First-principles data

Crystal	Space group	System	Method	Remark	Result
orthorhombic CsGaH₄	No. 62	neutral Ga vacancy (V(Ga)), cell size N_atoms = 48	TASK	-	theoretical widest gap near the Fermi level 5.459 eV; theoretical gap between filled and empty levels 1.421 eV
tetragonal Na₂LiTaS₄	No. 111	Zr-for-Ta substitution (Zr(Ta)), site fraction 1/4	AM05	-	substitution energy 1.0 eV
Cs3KS2	P-4m2	-	evGW0@r2SCAN	-	theoretical widest gap near the Fermi level 3.358 eV; theoretical gap between filled and empty levels 3.358 eV
Sc₅SbSe₅	-	film, in (100) orientation,, around 12 Å in thickness, indices relative to the ordered structure's axes, outermost Sc exchanged for Bi	DFT (PBEsol)	-	mean distance to the nearest neighbour 2.640 Å; height between the outermost atoms 11.62 Å; distance from a replaced site to the nearest atom of the rest of the film 2.649 Å
tetragonal Ga₄NPAs₂	No. 121	-	GFN1-xTB (tight binding)	-	bulk modulus 67 GPa
rhombohedral Mn₃Cu₃Se₈	No. 166	neutral Cu vacancy (V(Cu)) (4-fold site), cell size N_atoms = 28	r2SCAN meta-GGA	-	mean outward shift of the defect site's first shell of neighbours 0.009 Å; largest shift of a host atom 0.091 Å
hexagonal LaPdGa	No. 189	-	PET-OMat-S (machine-learned potential)	-	lowest optical phonon at the zone centre (negative if imaginary) 65.38 cm⁻¹
hexagonal Ta₃V₂CN₄	No. 187	Ti-for-Ta substitution (Ti(Ta)) (site 1 of 2), site fraction 1/12	BEEF-vdW	doubtful: it includes the strain energy of another functional's geometry	substitution energy -0.4 eV
monoclinic Ti₄N₄SO	No. 8	-	DFT-LDA	-	volume 16 Å³ per atom
orthorhombic Y₂AuZn₃Ga₄	No. 21	-	SOGGA11	-	density of states within about 0.4 eV of the Fermi level 0.316 states/eV per atom
cubic RhAsTe	No. 198	-	HSE06 hybrid DFT	-	volume 19 Å³ per atom
monoclinic In₃Al₄As₇	No. 8	neutral interstitial H (Hᵢ), 42-atom supercell, referenced to the pure elements	AM05	doubtful: it includes the strain energy of another functional's geometry	defect formation energy 1.5 eV